At the LAK on r²SCAN geometries level, a Zn atom (bonded to 4 O; 3.99 Å from the defect) at an O vacancy holding two H (charge +2; as one H on metal and a hydroxyl; the missing O was bonded to 4 In; nearest metals In at 2.0 Å, In at 2.3 Å, In at 2.4 Å, In at 2.7 Å and In at 3.6 Å) in amorphous In-Ga-Zn-O (In:Ga:Zn = 2:1:1) (remark: such values missed their lab check; a learned potential made the glass) shows a quadrupole coupling C_Q of ⁶⁷Zn of 18.3 MHz.